optB88-vdW//rev-vdW-DF2 predicts that Ta(CH₃)(NH₃)Cl₂_ad on N-term. ε-TaN(101̄1) (remark: the same calculation in rev-vdW-DF2 missed its lab check; some starts fell apart, so it may be short-lived) has a formation energy referenced to solid Ta and gas-phase CH₄, HCl, NH₃ and H₂ of -4.88 eV.
RPBE//rev-vdW-DF2 gives Ti(cyclo[CCHCHCHCHCH])(C6H6) adsorbed on Al-terminated Al3Ti(110) (remark: the same calculation in rev-vdW-DF2 missed its lab check) a formation energy relative to Ti(s), CH₄(g) and H₂(g) of 14.66 eV.
rev-vdW-DF2 predicts that Co(cyclo[CCHCHCHCH]) adsorbed on Co/Si-terminated CoSi(100) (remark: this method missed its lab check) has a formation energy relative to Co(s), CH₄(g) and H₂(g) of 5.13 eV.
r2SCAN+rVV10//rev-vdW-DF2 predicts that AlCl₂/Ir(111) (remark: the same calculation in rev-vdW-DF2 missed its lab check) has a formation energy relative to Al(s), HCl(g) and H₂(g) of -4.54 eV.
HSE06 (relaxed in HSE06) gives interstitial oxygen in amorphous indium gallium zinc oxide (In:Ga:Zn = 5:1:3) (at a site where it rests at charge 0 as a peroxide ion, with O bonded to Ga at 1.92 Å, In at 2.46 Å, In at 2.61 Å, and O bonded to Zn at 2.11 Å, In at 2.15 Å, Fermi level at the conduction band minimum, against ½O2) (remark: a learned potential made the glass; not checked against measurements, and a related check on crystals missed; one site in one model) a defect formation energy, q = 0 of 0.98 eV, a defect formation energy, q = -1 of 0.39 eV and a defect formation energy, q = -2 of -0.61 eV.
RPBE//rev-vdW-DF2 predicts that SiHI/C49-TiSi₂(021) (Si-terminated, a < c < b) (remark: the same calculation in rev-vdW-DF2 missed its lab check) has a formation energy relative to SiH₄(g), HI(g) and H₂(g) of -0.96 eV.
r2SCAN+rVV10//rev-vdW-DF2 gives adsorbed RhCl on Rh(111) with preadsorbed Cl at 6.0 atoms/nm² (simulation cell of 1.01 nm² in the surface plane) (remark: the same calculation in rev-vdW-DF2 missed its lab check on clean surfaces; an adsorbed state may be short-lived; the slab's lower magnetic state isn't used) a formation energy relative to Rh(s), HCl(g) and H₂(g) of 1.07 eV and a change in E_ads with respect to the pristine surface (positive = less strongly bound) of 0.97 eV.
r2SCAN meta-GGA predicts that a-InGaZnO (In:Ga:Zn = 1:3:6) with one O atom replaced by F (site: O, original coordination: 2 Ga (1.82, 1.83 Å) + 1 Zn (1.98 Å), Fermi level: CBM, reference states: ½F₂ and ½O₂) (remark: a learned potential made the glass; not checked against measurements; one site in one model; the ion has left its site, so it's more like an interstitial near a neutral vacancy) has a defect formation energy, q = -1 of 0.55 eV.
RPBE//rev-vdW-DF2 gives adsorbed SiH on Mo(110) with preadsorbed F at 10.7 atoms/nm² (simulation cell of 1.12 nm² in the surface plane) (remark: the same calculation in rev-vdW-DF2 missed its lab check on clean surfaces; the layer rearranges into a higher form than its reference, and a lower one may exist; the layer has a lower arrangement that the search missed) an E_f (vs. SiH₄(g), H₂(g)) of -0.85 eV and a change in E_ads with respect to the pristine surface (positive = less strongly bound) of 0.35 eV.
HISS predicts that a-InGaZnO (In:Ga:Zn = 2:1:2) with one O atom replaced by F (O site originally coordinated by Ga (1.90 Å) and three Zn (2.05, 2.05, 2.05 Å), EF at the CBM, referenced to ½F₂ and ½O₂) (remark: a learned potential made the glass; not checked against measurements; one site in one model; includes a lasting rearrangement of the glass) has a defect formation energy, q = -1 of 1.23 eV.
HISS predicts that self-trapped holes (a peroxide at charge +2) in amorphous In-Ga oxide (In:Ga = 3:1) (on atoms within a few Å of an O site at the top of the valence band, originally bonded to In at 2.01 Å, In at 2.09 Å, In at 2.11 Å, Fermi level at the conduction band minimum, against the perfect film) (remark: a learned potential made the glass; not checked against measurements, and a related check on crystals missed; a single hole may be bound too weakly; one site in one model) has a defect formation energy, q = +1 of 2.06 eV.
RPBE//rev-vdW-DF2 predicts that CH₂C(CH)CH₂/Ru(0001) (remark: the same calculation in rev-vdW-DF2 missed its lab check) has an E_f (vs. CH₄(g), H₂(g)) of 4.57 eV.
HSE06 hybrid DFT predicts that interstitial H near the interface of HfO₂/SiO₂ on Si(110) (2.3 Å into the amorphous HfO2 from interface 3, the second interface of SiO2 with HfO2, bonded to 1 O at charge +1, bonded to 3 Hf at charge -1, Fermi level at the VBM of Si, against H2 molecules) (remark: one site in one model; its depth differs with its charge; not checked against measurements) has a formation energy (q = +1) of -0.67 eV.
DD-PBE0 predicts that fluorine incorporated in place of oxygen in the amorphous In₂O₃ network (O site with O–In bonds of 2.09, 2.14 and 2.17 Å before defect formation, εF at the CBM, μ = ½E(F₂) and ½E(O₂)) (remark: a learned potential made the glass; not checked against measurements; one site in one model) has a defect formation energy, q = +1 of -1.67 eV.
r2SCAN meta-GGA predicts that interstitial fluorine in amorphous indium gallium zinc oxide (In:Ga:Zn = 3:1:1) (fluoride site in the -1 state, F bound to 3 In (2.23, 2.35, 2.53 Å), EF at the CB edge, vs. ½F₂) (remark: a learned potential made the glass; not checked against measurements; one site in one model) has a defect formation energy, q = -1 of -3.05 eV.
HISS gives amorphous indium gallium oxide (In:Ga = 1:5 in atomic ratio) with interstitial chlorine (form at this site for q = -1: chloride ion, bonds: Cl–Ga 2.51 Å and Cl–In 2.64 Å, EC − EF = 0 eV, reference: ½Cl₂) (remark: a learned potential made the glass; not checked against measurements; one site in one model) a defect formation energy, q = -1 of -1.13 eV.